Crystal & Space group & Case & Theory & Result \\
\hline
TiCo6Ge6 & P6/mmm & -2.25% uniaxial strain along [0001], other dimensions held & r2SCAN meta-GGA & mean nearest-neighbor separation 2.377 Å; distance from titanium to the closest atom in its first coordination shell 2.480 Å; d$_{max}$ from Ti to its first coordination shell 3.106 Å \\
V3Mo3Si2 & R32 & +5.4% shear strain between [1-100] and [0001] & r2SCAN meta-GGA & mean nearest-neighbor separation 2.432 Å; distance from silicon to the closest atom in its first coordination shell 2.577 Å; d$_{max}$ from Si to its first coordination shell 2.773 Å \\
Ru2HfVN4 & R3m & on the lattice of Al2HfVN4 & DFT (PBEsol) & mean nearest-neighbor separation 2.002 Å; mean Ru-site bond distance (CN = 6) 2.114 Å \\
AuGaO2 & P63/mmc & on the lattice of AgGaO2 & DFT (PBEsol) & mean nearest-neighbor separation 2.017 Å; mean Au-site bond distance (CN = 2) 2.082 Å \\
PdAg2CuIn2 & P3m1 & on the lattice of NiAg2CuIn2 & r2SCAN meta-GGA & mean nearest-neighbor separation 2.740 Å; mean Pd-site bond distance (CN = 14) 2.953 Å \\
α-MnSO$_4$ & - & +1.5% shear deformation between [010] and [100] & r2SCAN meta-GGA & mean nearest-neighbor separation 1.577 Å; distance from oxygen to the closest atom in its first coordination shell 1.457 Å; d$_{max}$ from O to its first coordination shell 1.497 Å \\
TiMo$_3$Si$_8$ & Pm & keeping the TiMo$_3$Ge$_8$ lattice & r2SCAN meta-GGA & mean nearest-neighbor separation 2.582 Å; average distance from the Si site to the atoms in its nearest-neighbour shell 2.694 Å \\
CaMgPH & R$\bar{3}$m & biaxially strained by +2% in the (0001) plane, cell otherwise fixed & HSE06 hybrid DFT & mean nearest-neighbor separation 2.288 Å; distance from phosphorus to the closest atom in its first coordination shell 2.557 Å; d$_{max}$ from P to its first coordination shell 2.557 Å \\